Simulation summary

Compound, Space group, System, Theory, Remark, Result
cubic MgZn3Se4, P-43m, "Nb(Zn) defect, ordered alloy", DD-RSH-CAM, a charge may not be stable, highest stable charge q 3 e
"SiH2Cl2 adsorbed on fluorinated α-Al2O3(0001), with 5.1 terminal F and 5.1 bridging F per nm²", -, "coverage 0.73 per nm², reacted: split into SiH2Cl (on F) and Cl (on Al), 1 Si-Cl bond opened", ωB97M-V//r²SCAN+rVV10, not checked against measurements; other products may be lower, "adsorption energy with surface reaction, referenced to the gas-phase molecule (exothermic negative) -1.05 eV"
"rearranged form of fluorinated β-Ga2O3(010), with terminal F and bridging F", -, "recoil ejection of GaF from the surface, outward-normal kick to the whole GaF group incl. shared ligands, 2 Ga-O, 3 Ga-F and 1 F-Ga bonds to the surface, Ga 1.57 Å below the highest atom, 1.37 nm² cell, 0 K", HSE06 on r²SCAN geometries, not checked against measurements, neutral GaF removal energy at frozen geometry 11.05 eV
the reaction Hf(cyclo[CCHCHCHCH])(Cp)* → Hf(Cp)* + cyclo[CCHCHCHCH]* on Hf/N-terminated HfN(100), -, -, RPBE//rev-vdW-DF2, this method puts whole depositions too far uphill, reaction energy at infinite separation of the adsorbed species 0.82 eV
monoclinic ZrO2, P21/c, "Sc(Zr)-N(O), charge -1, spin 1/2, on the O site with 4 Zr at a mean 2.21 Å, about C1 symmetry, nucleus: Zr with 6 O at 2.09 to 2.25 Å and 1 N at 2.21 Å, 2.21 Å from the atom with the most spin", DD-PBE0 on HSE06 geometries, this charge is never the stable one, N↑ − N↓ in the atom's Voronoi cell -0.008 electrons
additional molybdenum atom in the amorphous Zn2SiO4 matrix, -, average of the lowest-energy sites of the cells, r2SCAN, not checked against measurements; a learned potential made the glass, E(4+/3+) - E_VBM 0.81 eV
"aq. HO2⁻ oxidation of SiH2(SiH3)-SiH3 (Si-Si bond, Si cluster model)", -, "stepwise oxidation mechanism, 2 additional explicit waters, etchant concentration 1 mol/L", ωB97M-V/SMD//B3LYP-D4, this method missed its lab check; the vibrations don't confirm a saddle, Gibbs free energy of the first transition state (Si-O bond formation) relative to the separated reactants at 25 °C 32.7 kJ mol⁻¹
hafnon (HfSiO4), -, W(Hf) defect, r²SCAN with HSE06 band edges, such peaks were too low in GaN, emission peak energy for radiative hole capture in charge state 0 2.55 eV
6-layer stack of BN in Ab Bc Ca Ab Bc Ab stacking, -, "stacking listed bottom to top, anions in uppercase", HSE06-D3(BJ) on r²SCAN+rVV10 geometries, not checked against measurements, ΔV (top vacuum − bottom vacuum) 354.6 mV; perpendicular 2D polarization P_⊥ (positive from bottom to top) 3.14 pC/m
amorphous ternary oxide containing indium and zinc in a mole ratio of 5 to 1, -, "Zn atom (bonded to 4 O; 3.05 Å from the defect) at an O vacancy (charge +2; the missing O was bonded to 3 In; nearest metals In at 2.1 Å, In at 2.1 Å, In at 2.7 Å, Zn at 3.0 Å and In at 3.8 Å)", r2SCAN, "not checked against measurements; a learned potential made the glass; without the cell's charged background, about 0.2 eV higher per unit of positive charge; with the core hole its sign may differ", initial-state Zn 1s core-level binding energy shift relative to the Zn average in the defect-free film 0.09 eV; defect-induced initial-state shift in the Zn 1s binding energy of the same atom -0.01 eV
"AlN, layered hexagonal, buckling suppressed by constraint, cation-site dopants Ga (16.7%) and Y (16.7%)", -, "σ = 0, single SQS configuration, Al32Ga8Y8N48", r²SCAN+rVV10, -, effective coordination number of N 4.1; average bond length l_av of N 1.987 Å
reaction Ta(N(CH3)2)5(g) + 2 SiH3N(CH3)2(g) → TaSi2(s) + 7 CH3NCH2(g) + 13/2 H2(g), -, -, RPBE//rev-vdW-DF2, "this method missed its lab check, putting depositions too far uphill", "reaction energy from total electronic energies 6.19 eV; reaction free energy ΔG(T = 200 °C, p_i = 1 bar for each gas) -2.19 eV; reaction free energy ΔG(T = 300 °C, p_i = 1 bar for each gas) -3.65 eV; reaction free energy ΔG(T = 400 °C, p_i = 1 bar for each gas) -5.13 eV"